At the DFT (r2SCAN) level, C1 Hf1 N2 Nb2 (P-3m1, trigonal) shows an electronic DOS in a window of about ±0.2 eV centered on the Fermi energy of 0.367 states/eV per atom.

At the rev-vdW-DF2 level, L21 TiNi2Ga shows an electronic DOS in a window of about ±0.2 eV centered on the Fermi energy of 0.851 states/eV per atom and a mean Fermi speed of 2.848 10⁵ m/s.

At the PBE+D3 level, Ge1 Hg1 O3 (R32, rhombohedral) (remark: doubtful) shows an electronic DOS in a window of about ±0.2 eV centered on the Fermi energy of 0.050 states/eV per atom.

According to DFT-PBEsol, Sb (P63/mmc, hexagonal) has an electronic DOS in a window of about ±0.2 eV centered on the Fermi energy of 0.665 states/eV per atom, a mean Fermi speed of 11.25 10⁵ m/s and an energy per atom referenced to the R-3m structure of 219.6 meV atom⁻¹.